Calculated properties

Formula & System & Method & Remark & Log10 of an upper bound on the high-pressure rate constant in s⁻¹ (200 °C) & Log10 of an upper bound on the high-pressure rate constant in s⁻¹ (300 °C) & Log10 of an upper bound on the high-pressure rate constant in s⁻¹ (400 °C) \\
\hline
the gas-phase reaction InMe2(CH2SiMe3) → InMe2 + CH2SiMe3 & - & a collision-limit estimate on ωB97M-V//PBE0-D3(BJ) & not checked against measurements & -10.6 & -5.3 & -1.5 \\
the gas-phase reaction [ZnMe(NEtMe)]2 → 2 ZnMe(NEtMe) & - & a collision-limit estimate on ωB97M(2)//PBE0-D3(BJ) & not checked against measurements & 5.0 & 7.6 & 9.4 \\
the gas-phase reaction InMe2(acac) → InMe2 + acac & acac: acetylacetonato & a collision-limit estimate on ωB97M(2)//PBE0-D3(BJ) & not checked against measurements & -24.3 & -16.5 & -11.0 \\
gas-phase reaction Os(PF3)3 → Os(PF3)2 + PF3 & - & a collision-limit estimate on CCSD(T)//PBE0-D3(BJ) & not checked against measurements; a ground state's spin is unsure & -2.0 & 1.6 & 4.1 \\
gas-phase reaction AlF3(NCMe) → AlF3 + MeCN & NCMe: acetonitrile & a collision-limit estimate on r2SCAN-D4//PBE0-D3(BJ) & not checked against measurements & 2.2 & 4.8 & 6.7 \\
the gas-phase reaction CoCl2(NMe3) → CoCl2 + NMe3 & - & a collision-limit estimate on ωB97M(2)//PBE0-D3(BJ) & not checked against measurements & 3.1 & 5.5 & 7.2 \\
gas-phase reaction TaF4(NHMe) → TaF4 + NHMe & - & a collision-limit estimate on ωB97M-V//PBE0-D3(BJ) & not checked against measurements & -22.8 & -15.5 & -10.4 \\
gas-phase reaction SiCl3(NHiPr) → SiCl3 + NHiPr & - & a collision-limit estimate on ωB97M-V//PBE0-D3(BJ) & not checked against measurements & -29.2 & -20.6 & -14.5 \\
gas-phase reaction Ba(iPr-fmd)2 → Ba(iPr-fmd) + iPr-fmd & iPr-fmd: N,N'-diisopropylformamidinato & a collision-limit estimate on PBE0-D3(BJ) & not checked against measurements & -22.3 & -14.7 & -9.4 \\
gas-phase reaction ZrF(OMe)3 → ZrF(OMe)2 + OMe & - & a collision-limit estimate on ωB97M(2)//PBE0-D3(BJ) & not checked against measurements & -32.4 & -23.2 & -16.7 \\
gas-phase reaction Fe(allyl)2 → Fe(allyl) + allyl & - & a collision-limit estimate on ωB97M(2)//PBE0-D3(BJ) & not checked against measurements; far from the other functionals; a ground state's spin is unsure & -22.1 & -14.8 & -9.6 \\
gas-phase reaction TiCp2(OiPr)2 → TiCp2(OiPr) + OiPr & - & a collision-limit estimate on ωB97M-V//PBE0-D3(BJ) & not checked against measurements & -8.1 & -3.1 & 0.4 \\
gas-phase reaction Si3H8 → SiH2(SiH3) + SiH3 & - & a collision-limit estimate on ωB97M-V//PBE0-D3(BJ) & not checked against measurements & -16.3 & -10.2 & -5.9 \\
gas-phase reaction MoCpMe(CO)3 → MoMe(CO)3 + Cp & - & a collision-limit estimate on r2SCAN-D4//PBE0-D3(BJ) & not checked against measurements & -19.9 & -12.8 & -7.7 \\
the gas-phase reaction SiF(OH)3 → Si(OH)3 + F & - & a collision-limit estimate on ωB97M-V//PBE0-D3(BJ) & not checked against measurements & -58.4 & -45.2 & -35.9 \\
gas-phase reaction Zn(dmap)2 → Zn(dmap) + dmap & dmap: 1-dimethylamino-2-propoxo & a collision-limit estimate on ωB97M-V//PBE0-D3(BJ) & not checked against measurements; unsure, as CCSD(T) disagrees & -24.5 & -16.4 & -10.7 \\